DFT results

At the r2SCAN+rVV10 level, CsHoS$_2$ in P6$_3$/mmc, No. 194 shows a formation energy of -2.18 eV per atom.
According to r²SCAN, Cs1 Ga1 O6 Si2 in C2221, no. 20 has a volume of 16.7 Å³ per atom.